With PBEsol with a finer k-mesh on r2SCAN+rVV10 geometries, we obtain for a ferroelectric Pca2_1 Hf0.5Zr0.5O2(001) film sandwiched between Ti-terminated TiN(111) electrodes under short-circuit conditions (8 cation planes thick, ordered alloy, rock-salt TiN strained to fit the film, single domain, polarization counted from cubic fluorite, with Ga in place of all the outermost cations and 1/2 O removed for each outermost cation at its top interface, polarized away from the top interface) (remark: the same calculation in HSE06 missed its lab check; an interface reacted; the film became distorted at an interface) an n-type SBH (polarization away from the interface) of 1.93 eV, an n-type SBH (polarization into the interface) of 0.27 eV, a depth of the valence-band maximum below the electrode Fermi level (P away from the interface) of 2.14 eV and a hole SBH at the interface on the head side of the polarization vector of 3.80 eV. With TASK on r2SCAN+rVV10 geometries, we obtain for the short-circuited Pt/o-Hf0.5Zr0.5O2/Pt heterostructure (polar Pca2_1 phase, all layers (111)-oriented) (6 cation planes thick, ordered alloy, fcc Pt strained to fit the film, abrupt single-domain model, polarization counted from cubic fluorite, with 1/2 N added for each outermost cation at its top interface, polarized away from the top interface) (remark: the same calculation in HSE06 missed its lab check; an electrode reconstructed) an n-type SBH (polarization away from the interface) of 3.37 eV, an n-type SBH (polarization into the interface) of 2.87 eV, a depth of the valence-band maximum below the electrode Fermi level (P away from the interface) of 1.91 eV and a hole SBH at the interface on the head side of the polarization vector of 2.42 eV. With LDA on r2SCAN+rVV10 geometries, we obtain for the Ru/o-ZrO2/Ru stack in short circuit ((111)-oriented Pca2_1 film, (0001)-oriented metal) (6 cation planes thick, hcp Ru strained to fit the film, abrupt single-domain model, polarization counted from cubic fluorite, with 1/2 O removed and 1/2 F added for each outermost cation at its top interface, polarized away from the top interface) (remark: the same calculation in HSE06 missed its lab check) an n-type SBH (polarization away from the interface) of 1.13 eV, an n-type SBH (polarization into the interface) of 1.54 eV, a depth of the valence-band maximum below the electrode Fermi level (P away from the interface) of 2.64 eV and a hole SBH at the interface on the head side of the polarization vector of 2.22 eV. With HSE06 band edges on the r2SCAN+rVV10 line-up, we obtain for a wurtzite-type Al0.67Sc0.33N(0001) capacitor with Ti-terminated TiN(111) electrodes at zero bias (8 cation planes thick, ordered alloy with zigzag chains of the rarer cation, rock-salt TiN strained to fit the film, abrupt single-domain model, with 1 N removed and 1 O added for each outermost cation at its top interface, polarized away from the top interface) (remark: this method missed its lab check; the electrode is strained by up to 5.6%) an n-type SBH (polarization away from the interface) of 1.42 eV, an n-type SBH (polarization into the interface) of 2.11 eV, a depth of the valence-band maximum below the electrode Fermi level (P away from the interface) of 2.90 eV and a hole SBH at the interface on the head side of the polarization vector of 2.20 eV. With HSE06 band edges on the r2SCAN+rVV10 line-up, we obtain for the short-circuited Ir/o-Hf0.5Zr0.5O2/Ir heterostructure (polar Pca2_1 phase, all layers (111)-oriented) (6 cation planes thick, ordered alloy, fcc Ir strained to fit the film, abrupt single-domain model, polarization counted from cubic fluorite, with 1/2 N added for each outermost cation at its top interface, polarized toward the top interface) (remark: this method missed its lab check) an n-type SBH (polarization away from the interface) of 2.57 eV, an n-type SBH (polarization into the interface) of 2.72 eV, a depth of the valence-band maximum below the electrode Fermi level (P away from the interface) of 3.18 eV and a hole SBH at the interface on the head side of the polarization vector of 3.03 eV. Calculations on the Mo/o-HfO2/Mo stack in short circuit ((001)-oriented Pca2_1 film, (110)-oriented metal) (8 cation planes thick, bcc Mo strained to fit the film, abrupt single-domain model, polarization counted from cubic fluorite, with 1/2 O added and 1/2 H added for each outermost cation at its top interface, polarized toward the top interface) with RPBE on r2SCAN+rVV10 geometries (remark: the same calculation in HSE06 missed its lab check) yield an n-type SBH (polarization away from the interface) of 1.71 eV, an n-type SBH (polarization into the interface) of 1.61 eV, a depth of the valence-band maximum below the electrode Fermi level (P away from the interface) of 2.84 eV and a hole SBH at the interface on the head side of the polarization vector of 2.94 eV. Calculations on a wurtzite-type ZnO(0001) capacitor with Ti-terminated TiN(111) electrodes at zero bias (8 cation layers thick, rock-salt TiN strained to match the film, single domain) with PBEsol with a finer k-mesh on r2SCAN+rVV10 geometries (remark: the same calculation in HSE06 missed its lab check; an interface reacted; sensitive to the k-mesh; carriers spilled into the film in r2SCAN+rVV10, so barriers and fields reflect a pinned band edge, not the interface) yield an n-type SBH (polarization away from the interface) of -1.32 eV, an n-type SBH (polarization into the interface) of -0.76 eV, a depth of the valence-band maximum below the electrode Fermi level (P away from the interface) of 2.03 eV and a hole SBH at the interface on the head side of the polarization vector of 1.46 eV. With LDA on r2SCAN+rVV10 geometries, we obtain for the Mo/o-ZrO2/Mo stack in short circuit ((001)-oriented Pca2_1 film, (110)-oriented metal) (8 cation planes thick, bcc Mo strained to fit the film, abrupt single-domain model, polarization counted from cubic fluorite, with 1/2 O removed for each outermost cation at its top interface, polarized toward the top interface) (remark: the same calculation in HSE06 missed its lab check) an n-type SBH (polarization away from the interface) of 1.11 eV, an n-type SBH (polarization into the interface) of 0.82 eV, a depth of the valence-band maximum below the electrode Fermi level (P away from the interface) of 2.71 eV and a hole SBH at the interface on the head side of the polarization vector of 3.00 eV. Calculations on the short-circuited Pd/o-ZrO2/Pd heterostructure (polar Pca2_1 phase, all layers (111)-oriented) (thickness 6 cation planes, fcc-Pd strained in plane to the ferroelectric, atomically sharp interfaces, monodomain, polarization with respect to the cubic fluorite phase) with HSE06 band edges on the r2SCAN+rVV10 line-up (remark: this method missed its lab check) yield an n-type SBH (polarization away from the interface) of 2.56 eV, an n-type SBH (polarization into the interface) of 2.40 eV, a depth of the valence-band maximum below the electrode Fermi level (P away from the interface) of 2.97 eV and a hole SBH at the interface on the head side of the polarization vector of 3.12 eV. With RPBE on r2SCAN+rVV10 geometries, we obtain for a shorted capacitor of tetragonal (P4mm) PbZr0.5Ti0.5O3 (001) between Ir(001) electrodes (17 cation planes thick, ending in PbO, ordered alloy, fcc Ir strained to fit the film, abrupt single-domain model) (remark: the same calculation in HSE06 missed its lab check) an n-type SBH (polarization away from the interface) of 1.22 eV, an n-type SBH (polarization into the interface) of 1.28 eV, a depth of the valence-band maximum below the electrode Fermi level (P away from the interface) of 1.27 eV and a hole SBH at the interface on the head side of the polarization vector of 1.20 eV. Calculations on a wurtzite-type Ga0.67Sc0.33N(0001) capacitor with V-terminated VN(111) electrodes at zero bias (monodomain film with 8 cation planes, chemically ordered with the minority cation in zigzag chains, lattice mismatch taken up by straining the rocksalt VN) with RPBE on r2SCAN+rVV10 geometries (remark: the same calculation in HSE06 missed its lab check; an interface reacted; rough, as the potential in the film isn't linear) yield an n-type SBH (polarization away from the interface) of 1.04 eV, an n-type SBH (polarization into the interface) of 1.06 eV, a depth of the valence-band maximum below the electrode Fermi level (P away from the interface) of 2.09 eV and a hole SBH at the interface on the head side of the polarization vector of 2.07 eV. Calculations on a shorted capacitor of wurtzite Al0.67Sc0.33N (0001) on Pt(111) and under Nb-ended NbN(111) (8 cation planes thick, ordered alloy with zigzag chains of the rarer cation, fcc Pt and rock-salt NbN strained to fit the film, abrupt single-domain model, polarized away from the top interface) with TASK on r2SCAN+rVV10 geometries (remark: the same calculation in HSE06 missed its lab check; the top electrode is strained by up to 5.0%) yield an n-type SBH (polarization away from the interface) of 1.54 eV, an n-type SBH (polarization into the interface) of 2.75 eV, a depth of the valence-band maximum below the electrode Fermi level (P away from the interface) of 2.47 eV and a hole SBH at the interface on the head side of the polarization vector of 1.26 eV. With LDA on r2SCAN+rVV10 geometries, we obtain for a shorted MIM capacitor with a wurtzite Al0.67Sc0.33N(0001) dielectric and Mo(110) electrodes (8 cation planes thick, ordered alloy with zigzag chains of the rarer cation, bcc Mo strained to fit the film, abrupt single-domain model, with Nb in place of the metal of the electrode's first plane at its top interface, polarized toward the top interface) (remark: the same calculation in HSE06 missed its lab check) an n-type SBH (polarization away from the interface) of 0.78 eV, an n-type SBH (polarization into the interface) of 1.04 eV, a depth of the valence-band maximum below the electrode Fermi level (P away from the interface) of 2.02 eV and a hole SBH at the interface on the head side of the polarization vector of 1.76 eV. Calculations on a (001)-oriented ferroelectric PbZr0.5Ti0.5O3 film (P4mm) sandwiched between short-circuited nickel-terminated NiAl(001) electrodes (16 cation planes thick, ending in (Zr,Ti)O2 below and PbO above, ordered alloy, CsCl-type NiAl strained to fit the film, abrupt single-domain model, polarized away from the top interface) with r2SCAN+rVV10 (remark: the same calculation in HSE06 missed its lab check; carriers spilled into the film in r2SCAN+rVV10, so barriers and fields reflect a pinned band edge, not the interface) yield an n-type SBH (polarization away from the interface) of 1.65 eV, an n-type SBH (polarization into the interface) of -0.12 eV, a depth of the valence-band maximum below the electrode Fermi level (P away from the interface) of 1.18 eV and a hole SBH at the interface on the head side of the polarization vector of 2.95 eV. With LDA on r2SCAN+rVV10 geometries, we obtain for a shorted capacitor of tetragonal (P4mm) PbTiO3 (001) on SrO-ended SrRuO3(001) and under Al(001) (17 cation planes with TiO2 terminal layers, cubic perovskite SrRuO3 plus fcc Al taking the film's in-plane lattice constant, abrupt single-domain, negative polarization bound charge at the top interface) (remark: the same calculation in HSE06 missed its lab check; an electrode reconstructed; carriers spilled into the film in r2SCAN+rVV10, so barriers and fields reflect a pinned band edge, not the interface) an n-type SBH (polarization away from the interface) of -0.13 eV, an n-type SBH (polarization into the interface) of -0.19 eV, a depth of the valence-band maximum below the electrode Fermi level (P away from the interface) of 1.73 eV and a hole SBH at the interface on the head side of the polarization vector of 1.79 eV. With TASK on r2SCAN+rVV10 geometries, we obtain for a short-circuited RuAl(110)/Hf0.5Zr0.5O2(001)/RuAl(110) capacitor with a ferroelectric Pca2_1 film (10 cation layers thick, ordered alloy, CsCl-type RuAl strained to match the film, abrupt interfaces, single domain, polarization relative to cubic fluorite) (remark: the same calculation in HSE06 missed its lab check) an n-type SBH (polarization away from the interface) of 1.99 eV, an n-type SBH (polarization into the interface) of 2.04 eV, a depth of the valence-band maximum below the electrode Fermi level (P away from the interface) of 3.35 eV and a hole SBH at the interface on the head side of the polarization vector of 3.30 eV. Calculations on a shorted capacitor of wurtzite Zn0.67Mg0.33O (0001) between B-ended ZrB2(0001) electrodes (8 cation planes thick, ordered alloy with zigzag chains of the rarer cation, AlB2-type ZrB2 strained to fit the film, abrupt single-domain model) with PBEsol with a finer k-mesh on r2SCAN+rVV10 geometries (remark: the same calculation in HSE06 missed its lab check; carriers spilled into the film in r2SCAN+rVV10, so barriers and fields reflect a pinned band edge, not the interface) yield an n-type SBH (polarization away from the interface) of -1.17 eV, an n-type SBH (polarization into the interface) of 0.78 eV, a depth of the valence-band maximum below the electrode Fermi level (P away from the interface) of 2.76 eV and a hole SBH at the interface on the head side of the polarization vector of 0.81 eV.